With r²SCAN+U+rVV10, we obtain for monoclinic Cu10Al11SiO23F (Pm) an interlayer slip barrier per unit area of 1.67 meV/Å^2 and an interlayer sliding barrier (at the harder gap if there are two) of 1.67 meV/Å^2.
With r²SCANh, we obtain for monoclinic Ag15Ge2P15N32 (P2) a ΔH_f of -0.15 eV atom⁻¹.